First-principles data

When rhombohedral zinc germanium diarsenide in R3m ([1-100], [0001] shear strain component = +1.8%) is calculated with GGA-PBE (remark: doubtful: the k-mesh, or the interpolation on it, may be too coarse), the density of states within about 0.2 eV of the Fermi energy is 0.157 states/eV per atom and the average Fermi velocity is 4.632 10⁵ m/s.
We ran GGA-PBE on PdNiGeSi in Pmn21 and found that its density of states within about 0.2 eV of the Fermi energy is 0.279 states/eV per atom.
When SnCoPF in P4/mmm is calculated with GGA-PBEsol, the density of states within about 0.2 eV of the Fermi energy is 0.766 states/eV per atom, the average Fermi velocity is 3.244 10⁵ m/s, the spin polarisation in the vicinity of the Fermi level is -81.33 %, the VRH shear modulus G is 27.94 GPa, the VRH-averaged elastic modulus E is 75.11 GPa and the single-crystal elastic constant C11 is 89.83 GPa.
When orthorhombic Co2RuV3Si3 in Imm2 ((001) in-plane biaxial strain of +2.4%) is calculated with PW91, the density of states within about 0.2 eV of the Fermi energy is 0.555 states/eV per atom.